Simulation summary

Q: What does HSEsol give for the (010) surface of Co2PtNi3 [Amm2] (6.4 Å film) (remark: doubtful: it includes the strain energy of another functional's geometry)?
A: The surface energy γ is 2.00 J m⁻².

Task: estimate the HSE06 hybrid DFT result for Ag2Cd2Ga2TeSe5 [P1].
Answer: formation enthalpy -0.59 eV atom⁻¹

Q: What does r2SCAN meta-GGA give for the AuHfN (1 0 0) surface [I4/mmm, no. 139] (t_film = 3.9 Å)?
A: The mean distance to the closest neighbouring atom is 2.287 Å, the distance between the top and bottom atomic planes of the slab is 2.559 Å and the minimum nearest-neighbour distance is 1.991 Å.

Task: estimate the r²SCAN50 result for the neutral oxygen vacancy (site 2 of 2) in Ni2CoNaO6 [C2/m, no. 12] (30 atoms/cell).
Answer: calculated maximum gap around the Fermi energy 3.273 eV and calculated E_LUMO − E_HOMO 3.273 eV

Task: estimate the DFT-LDA result for a two-dimensional crystal of MoW2S4Te2 [Cm, no. 8] (thickness 1 layer) (remark: doubtful: it includes the strain energy of another functional's geometry).
Answer: formation enthalpy -0.67 eV atom⁻¹

Task: estimate the r²SCAN+D3(BJ)+SOC result for the neutral germanium vacancy in Si3C2Ge [P-4m2, no. 115] (vs. pure elements, 48 atoms/cell) (remark: doubtful: it includes the strain energy of another functional's geometry).
Answer: E_form -1.17 eV

Task: estimate the HSE06 hybrid DFT result for fluorine-site selenium in a sheet of UO2F2 (on 1 of 14 sublattice sites).
Answer: calculated maximum gap around the Fermi energy 1.760 eV, calculated E_LUMO − E_HOMO 1.751 eV, net spin magnetisation per cell 1 μ_B and largest local spin magnetic moment μ_spin 0.530 μ_B

Q: What does r2SCAN meta-GGA give for InCuAg2 [C2/m, no. 12]?
A: The unit-cell edge length a is 5.662 Å, the b is 5.688 Å, the lattice constant c is 4.195 Å, the density is 9.689 g/cm³, the mean distance to the closest neighbouring atom is 2.831 Å and the average bond length from In to its 12 closest atoms is 2.881 Å.

Q: What does r2SCAN meta-GGA give for CdHf5Si4 [P4/m, no. 83] (dopant pair: middle) (remark: doubtful)?
A: The pair binding energy (negative = bound) is -0.188 eV.

Task: estimate the GAM result for W substituting for Ta in TaNbNi2Al4 [Cm] (1 in 4).
Answer: mean density of states in a window of roughly ±0.4 eV centred on E_F 0.714 states/eV per atom